## NbN [P-6m2], Clᵢ, most stable site, Cl takes a site of N and pushes that atom out, Cl next to 6 Nb and 9 N, host N displaced off the lattice sites, Cl taken from HCl with release of H2
PBEsol on rescaled r2SCAN geometries results
remark: not checked against measurements; the small cell strains the interstitial, raising its energy
solution energy (without zero-point energy): 8.74 eV
solution energy (with zero-point energy from r2SCAN): 8.77 eV